Calculated properties

Bi4Zn3Sb2 (P-1), (111) facet | DFT-PBEsol | work function φ 4.2 eV